r2SCAN+rVV10 gives the (10-10) face of Ca3Pd2RhSr3 (P-62m) a work function of 2.5 eV.
r2SCAN+rVV10 gives the (001) face of Cs2PdTl2 (I4/mmm) a work function of 1.5 eV.